Crystal  Case  Method  Remark  Result
amorphous WO3 with 4.1 OH per nm² (a model of tungsten's native oxide), carrying the product of O-H* + Ru(acac)3 → O-Ru(acac)2* + Hacac  reaction Ru(acac)2* + H2 → RuH(acac)* + Hacac, supercell area of 1.46 nm²  HSE06-D3(BJ)//r2SCAN+rVV10  not checked against measurements; one patch of a glass that a learned potential made; the precursor's own reaction is doubtful  reaction energy before product desorption, relative to the separated reactants 0.51 eV; overall energy change of reaction from isolated reactants to isolated products 1.27 eV; desorption energy of the gaseous by-product 0.76 eV
amorphous Si2N2O with surface coverages of 1.7 nm⁻² for NH2, 3.4 nm⁻² for OH and 3.4 nm⁻² for NH  reaction O-H* + RuCp2 → O-Ru(C5H5)* + CpH (RuCp2 = bis(cyclopentadienyl)ruthenium), supercell area of 1.18 nm²  r2SCAN+rVV10  not checked against measurements; its edge-sharing tetrahedra may be unusually reactive; one patch of a glass that a learned potential made; the slab has a lower form  reaction energy before product desorption, relative to the separated reactants 0.57 eV; overall energy change of reaction from isolated reactants to isolated products 2.32 eV; desorption energy of the gaseous by-product 1.75 eV
hydroxylated m-ZrO2(-111) with 4.5 bridging OH/nm²  reaction Mo(cht)(CO)3 → Mo(cht)(CO)2* + CO (Mo(cht)(CO)3 = tricarbonyl(cycloheptatriene)molybdenum), supercell area of 1.33 nm²  HSE06-D3(BJ)//r2SCAN+rVV10  not checked against measurements  reaction energy before product desorption, relative to the separated reactants -0.63 eV; overall energy change of reaction from isolated reactants to isolated products -0.42 eV; desorption energy of the gaseous by-product 0.21 eV
amorphous HfO2 with 6.7 OH per nm²  reaction MoO2Cl2 → MoO2Cl* + Cl* at a full inhibitor layer of 3-hexyne (bound by hexyne + H* → C6H11*; 2.5 per nm²), less one molecule per cell,, 1.19 nm² cell  r2SCAN+rVV10  not checked against measurements; in the adsorbed product the ligand only bridges to the surface; one patch of a glass that a learned potential made  reaction energy before product desorption, relative to the separated reactants -1.63 eV
amorphous MoO3 with 4.1 OH per nm² (a model of molybdenum's native oxide)  reaction Ru(EtCp)2 → C14H17Ru* + H* (by C-H scission; Ru(EtCp)2 = bis(ethylcyclopentadienyl)ruthenium) at a full inhibitor layer of (dimethylamino)trimethylsilane (bound by SiMe3(NMe2) + H* → SiC3H9* + C2H7N; 2.7 per nm²), less one molecule per cell,, 1.46 nm² cell  rev-vdW-DF2//r2SCAN+rVV10  not checked against measurements; a surface atom is drawn up, over an unknown barrier; one patch of a glass that a learned potential made  reaction energy before product desorption, relative to the separated reactants 0.03 eV
non-crystalline Al2O3 with 7.2 surface OH groups per square nanometer  reaction O-H* + SiMe2(NMe2)2 → O-SiMe2(NMe2)* + HNMe2 (SiMe2(NMe2)2 = bis(dimethylamino)dimethylsilane), supercell area of 1.11 nm²  HSE06-D3(BJ)//r2SCAN+rVV10  not checked against measurements; one patch of a glass that a learned potential made; the slab has a lower form  reaction energy before product desorption, relative to the separated reactants -1.61 eV; desorption energy of the gaseous by-product 0.47 eV
clean cobalt (0001) surface  reaction C5H14NSi* → CH3* + C4H11NSi* at a full inhibitor layer of (dimethylamino)trimethylsilane (bound by SiMe3(NMe2) → SiC5H14N* + ½ H2; 2.0 per nm²), supercell area of 1.47 nm²  optB88-vdW//r2SCAN+rVV10  r2SCAN+rVV10 missed its lab check on layers' densities and losses; the products may lie far above their lowest places  heat of reaction at the DFT energy level (ΔE), to adsorbed products 0.28 eV
clean ruthenium (0001) surface  reaction Co(CO)3(NO) → Co(CO)3* + NO* at a full inhibitor layer of (dimethylamino)trimethylsilane (bound by SiMe3(NMe2) → SiC5H14N* + ½ H2; 1.9 per nm²), supercell area of 1.57 nm²  optB88-vdW//r2SCAN+rVV10  not checked against measurements; the inhibitors move aside, over an unknown barrier  reaction energy before product desorption, relative to the separated reactants -3.11 eV
non-crystalline SiO2 with 4.1 surface OH groups per square nanometer  reaction O-H* + RuCpEt(CO)2 → O-RuEt(CO)2* + CpH (RuCpEt(CO)2 = dicarbonyl(cyclopentadienyl)(ethyl)ruthenium) at a full inhibitor layer of bis(dimethylamino)dimethylsilane (bound by SiMe2(NMe2)2 + H* → SiC4H12N* + C2H7N; 2.1 per nm²), supercell area of 1.45 nm²  ωB97M-V//r2SCAN+rVV10  not checked against measurements; one patch of a glass that a learned potential made; the slab has a lower form  reaction energy before product desorption, relative to the separated reactants 1.40 eV
amorphous Si3N4 with 4.3 NH2 and 4.3 NH per nm²  reaction N-H* + Ni(dmap)2 → N-Ni(dmap)* + Hdmap (Ni(dmap)2 = bis(1-dimethylamino-2-propoxo)nickel), 2.33 nm² cell  ωB97M-V//r2SCAN+rVV10  not checked against measurements; a structure isn't fully relaxed; its edge-sharing tetrahedra may be unusually reactive; one patch of a glass that a learned potential made; the slab has a lower form  reaction energy before product desorption, relative to the separated reactants -0.30 eV
bare (001) face of TiSi2 in the C54 structure (Strukturbericht notation)  reaction C4H10O3P* + H2O → BuPO3H2 + OH* at a full inhibitor layer of butylphosphonic acid (bound by BuPO3H2 → PC4H10O3* + H*; 3.8 per nm²), supercell area of 1.57 nm²  r2SCAN+rVV10  this method missed its lab check on layers' densities and losses; the slab has a lower form  reaction energy before product desorption, relative to the separated reactants -0.13 eV; overall energy change of reaction from isolated reactants to isolated products 2.78 eV; desorption energy of the gaseous by-product 2.90 eV
hydroxyl-covered wurtzite ZnO(0001) (bridging OH coverage 5.6 nm⁻²)  reaction Mo(CO)6 → Mo(CO)5* + CO, supercell area of 1.08 nm²  optB88-vdW//r2SCAN+rVV10  not checked against measurements; the polar slab has an unscreened field  reaction energy before product desorption, relative to the separated reactants -0.49 eV; overall energy change of reaction from isolated reactants to isolated products -0.19 eV; desorption energy of the gaseous by-product 0.30 eV
clean molybdenum (110) surface  reaction [O]* + MoF6 → F* + [O]MoF5* at a full inhibitor layer of acetic acid (bound by AcOH → C2H3O* + O* + ½ H2; 3.9 per nm²), supercell area of 1.54 nm²  r2SCAN+rVV10  not checked against measurements; other bonds change too  reaction energy before product desorption, relative to the separated reactants -2.22 eV
Si0.5Ge0.5(100)-(2×1), with one H on each dimer atom  reaction Ge-H* + Si3H8 → Ge-SiH3* + SiH3(SiH3), 1.22 nm² cell  rev-vdW-DF2//r2SCAN+rVV10  not checked against measurements; one random arrangement of the alloy  reaction energy before product desorption, relative to the separated reactants -0.59 eV; overall energy change of reaction from isolated reactants to isolated products -0.38 eV; desorption energy of the gaseous by-product 0.21 eV
bare TiN(100)  reaction Ru(acac)2(CO)2 → C12H13O6Ru* + H* (by C-H scission, with the H going to the surface's N; Ru(acac)2(CO)2 = bis(acetylacetonato)dicarbonylruthenium), 1.78 nm² cell  rev-vdW-DF2//r2SCAN+rVV10  not checked against measurements  annealed-surface reaction energy, separated reactants to adsorbed products -2.18 eV
4H-SiC(0001), with one OH on each top Si atom  reaction O-H* + HfCp(NMe2)3 → O-Hf(C5H5)(NMe2)2* + HNMe2 (HfCp(NMe2)3 = (cyclopentadienyl)tris(dimethylamido)hafnium), 0.98 nm² cell  rev-vdW-DF2//r2SCAN+rVV10  not checked against measurements; on the hexagonally stacked one of this polytype's two terraces  overall energy change of reaction from isolated reactants to isolated products -0.65 eV; ΔE_rxn (separated reactants → separated products, surface annealed) -0.76 eV